DFT results

Y₄Ti₄Ga₃Ge (space group I4mm)
functional: DFT-r2SCAN
density of states within about 0.4 eV of the Fermi energy: 0.879 states/eV per atom
spin polarization around the Fermi energy: -4.85 %
highest spin moment of any atom: 0.823 μB

In₂AlP₂As (space group P3m1)
functional: DFT-PBEsol
remark: doubtful
mean high-frequency relative permittivity: 10.97
direction-averaged n(0): 3.313

Sr₂InRh₃O₈ (space group R3m)
functional: DFT-r2SCAN
E_form: -1.67 eV per atom

Cd₄Hg₃S₆Se (space group R3m), at p = 1 GPa
functional: PET-MAD-S 1.6+D3(BJ) (machine-learned potential)
cell volume per atom: 25.3 Å³/atom

Sc4CS3 (space group Cmmm)
functional: DFT-HSE06
lowest zone-center optical phonon frequency (negative if imaginary): 165.9 cm-1

ordered MgS₀.₅Te₀.₅ (space group P3m1), (0001) biaxial strain, ε = +1.5%
functional: PBEsol on HSE06 bands+SOC
remark: doubtful
300 K hole mobility in the direction normal to the strained plane: 1.655 cm2/V·s

SrIn2P2 (space group R-3m)
functional: PET-OMat-S+D3(BJ) (machine-learned potential)
remark: without LO-TO splitting
maximum zone-center phonon frequency (no LO-TO splitting): 277 cm-1

Li2SiS3 (space group Cc)
functional: DFT-r2SCAN
remark: doubtful: two programs disagree under PBEsol
b lattice parameter: 11.89 angstrom

BaAgIBr₂ (space group C2/m)
functional: DFT-r2SCAN
mean high-frequency relative permittivity: 3.654
direction-averaged n(0): 1.911

Ga₂O₃ (space group Pnma)
functional: DFT-r2SCAN
density ρ: 5.374 g/cm3
mean nearest-neighbour (NN) spacing: 1.865 angstrom
a-axis length: 5.555 angstrom
b lattice parameter: 2.914 angstrom
c-axis lattice parameter: 14.31 angstrom
avg. 1NN shell distance (Ga site): 2.323 angstrom
experimental value: Ga2O3 (corundum, R-3c): density = 6.44 g/cm³ (calculated from unit cell)

Ga4PAs2Sb (space group I-4), -3% uniaxial strain along [110]
functional: GFN1-xTB (tight binding)
lowest zone-center optical phonon frequency (negative if imaginary): 52.29 cm-1

TaHfV₂N₄ (space group Pmm2)
functional: DFT-PBEsol
ρ(300 K): 36.0 μΩ cm